Simulation summary

When the NaSO₂Br(010) surface in P2₁/m (8.2 Å film) is calculated with HSE06, the conduction band minimum below the vacuum level is 4.79 eV.
We ran GGA-PBEsol on a (100) film of TiGeO4 (about 9 Å thick (on the ordered crystal's own axes), with Sn for the outermost Ti) and found that its mean nearest-neighbour (NN) spacing is 1.884 Å, its thickness d from the bottommost to the topmost atom is 8.611 Å and its shortest interatomic distance between a substituted site and the remainder of the film is 1.948 Å.
When neutral V_W (next to 4 S and 2 Te) in a sheet of W₂NbS₅Te (27-atom cell) is calculated with r²SCAN, the DOS near EF (about ±0.4 eV) is 0.395 states/eV per atom.
We ran HSE06 on the Au₄Sr₅Ge(101) surface in P4/mmm (11.0 Å film) (remark: doubtful) and found that its DOS near EF (about ±0.2 eV) is 0.522 states/eV per atom.
We ran GGA-PBEsol on Sr substituting for La in LaCrO3 in R-3c (1 in 8) (remark: doubtful) and found that its net spin magnetization integrated over the cell is 0.001 Bohr magnetons and its largest atomic spin magnetic moment is 2.049 Bohr magnetons.
We ran HSE06 on Bi_Mo (site 1 of 3) in Mo₃WSSe₇ in P3m1 (1 in 12) (remark: doubtful: the moment doesn't fit the electron count, so bands are partly filled on this k-mesh) and found that its net spin magnetization integrated over the cell is 1.5 Bohr magnetons and its largest atomic spin magnetic moment is 0.329 Bohr magnetons.
We ran LDA on the (110) surface of Nb2WMo in F-43m (9.0 Å film) and found that its workfunction is 4.74 eV.
We ran HISS on a vanadium dopant on a Sc site (next to 4 As and 2 Se) in Sc₅As₂Se₂ in Cmce (1 in 20) and found that its DOS near EF (about ±0.4 eV) is 0.512 states/eV per atom.
When La_Sr in PdMg₂Sr in Cmcm (1 in 8) is calculated with v2-sregTM, the DOS near EF (about ±0.4 eV) is 0.574 states/eV per atom.
When HfTaS2Se2 in C2/m is calculated with LDA, the DOS near EF (about ±0.4 eV) is 0.383 states/eV per atom.
When Pb substituting for Tl in RbTlI2 in R3m (1 in 7) is calculated with r²SCAN, the net spin magnetization integrated over the cell is 1 Bohr magnetons and the largest atomic spin magnetic moment is 0.499 Bohr magnetons.
When the RhTaSi(001) surface in Pnma (10.9 Å film) is calculated with r²SCAN, the workfunction is 4.19 eV.
We ran GGA-PBEsol on Nb₂MnTi₇Hf₂N₁₂ in Imma (far pair) and found that its DOS near EF (about ±0.4 eV) is 0.435 states/eV per atom, its near-EF spin polarization is 7.22 %, its net spin magnetization integrated over the cell is 7.755 Bohr magnetons, its largest atomic spin magnetic moment is 3.371 Bohr magnetons and its pair interaction energy (negative = attractive) is 0.028 eV.
We ran GGA-PBEsol on the (010) surface of ZnGaNO in Pmc21 (16.7 Å film) and found that its computed minimum direct band gap is 1.323 eV.
When Re_W in hexagonal tungsten monocarbide in P-6m2 (1 in 18) is calculated with HSE03, the DOS near EF (about ±0.4 eV) is 0.090 states/eV per atom.
We ran PET-OMat-S (machine-learned potential) on ZnAu₂PtSc₄ in R-3m and found that its bulk modulus B is 98 GPa.
We ran r²SCAN+D3(BJ) on Sn₄NbS₆Se₄ in P3m1 and found that its DOS near EF (about ±0.4 eV) is 0.172 states/eV per atom.
We ran N12 on F substituting for O in SrRuTeO6 in P312 (1 in 18) (remark: doubtful) and found that its computed max. energy gap near EF is 0.775 eV.
We ran PET-OMat-S (machine-learned potential) on S substituting for Br in CsGeBiBr6 in P312 (1 in 18) and found that its ΔE_sub is 1.56 eV.
We ran HISS on the (100) surface of Cd3Se2Te in Imm2 (13.2 Å film) (remark: doubtful: it includes the strain energy of another functional's geometry) and found that its γ_surf is 0.31 J/m2.
We ran HSE06 on the AgAu₂RhMg₄(11-20) surface in R-3m (9.1 Å film) and found that its workfunction is 4.04 eV.
We ran GGA-PBEsol on Se_Te in AlAgSTe in I2₁2₁2₁ (1 in 8) and found that its ΔE_sub is -0.65 eV.
When the Ni₃Pt₂Co(010) surface in Cm (6.6 Å film) is calculated with HISS, the DOS near EF (about ±0.2 eV) is 0.204 states/eV per atom and the largest atomic spin magnetic moment is 2.552 Bohr magnetons.
We ran MS-B86bl on Al₃MgBa in I-4m2 and found that its DOS near EF (about ±0.4 eV) is 0.341 states/eV per atom.
We ran GGA-PBEsol on Pd₄Ni₂Ge₃ in Amm2 and found that its cell volume per atom is 13.8 A^3/atom.
We ran PET-OMat-S (machine-learned potential) on neutral Ge_As in Sc₁₀Ge₃As₃ in P-62m (32-atom cell, from the pure elements) and found that its E_f is 0.68 eV.
We ran r²SCAN on Nb substituting for V (13-fold site) in V2P in Pnma (6.25% Nb) and found that its DOS near EF (about ±0.4 eV) is 0.741 states/eV per atom.
We ran r²SCAN+rVV10 on neutral V_Cu in Cu₄TiHf₂Si₄ in C2/m (33-atom cell, from the pure elements) (remark: doubtful: it includes the strain energy of another functional's geometry) and found that its E_f is 0.70 eV.
When Au6Ag15Zn10Ni2 in P1 (far pair) is calculated with vdW-DF2, the DOS near EF (about ±0.4 eV) is 0.340 states/eV per atom.
We ran r²SCAN on neutral V_Te in a sheet of TeSe₂ (36-atom cell) and found that its thickness d from the bottommost to the topmost atom is 3.330 Å, its average nearest-neighbor outward relaxation at the defect site is 0.062 Å and its greatest distance moved by any host atom is 0.127 Å.
We ran r²SCAN on neutral V_Rh (4-fold site) in Rh₆MgSi₄ in P-6m2 (33-atom cell) and found that its DOS near EF (about ±0.4 eV) is 0.337 states/eV per atom.
We ran r²SCAN on the ZnCuPd₃(001) surface in Cmcm (4.0 Å film) and found that its mean nearest-neighbour (NN) spacing is 2.536 Å, its slab thickness between the outermost nuclei is 2.098 Å and its shortest interatomic distance is 2.525 Å.